DFT results

According to RPBE, fluorine as an impurity at the asymmetrical 52.2° (3 -4 0)//(2 -11 10) boundary (Σ = 75) in b.c.c. tungsten (lowest-energy solute arrangement identified, 2.66 per nm²) (remark: not checked against measurements; the solute changed the boundary's structure) has a ΔE_seg averaged per solute atom, reference most stable site in bulk W (negative = bound) of -4.02 eV.